{"compound": "Sn2MnZr6", "space_group": "P-62m, no. 189", "method": "DFT (PBEsol)", "formation energy from the elements [eV per atom]": -0.42}
{"compound": "VNa2S2F", "space_group": "C2/m, no. 12", "system": "shear strain of +3.38% between the [010] and [100] directions", "method": "DFT (r2SCAN)", "maximum local spin moment [Bohr magnetons]": 1.663}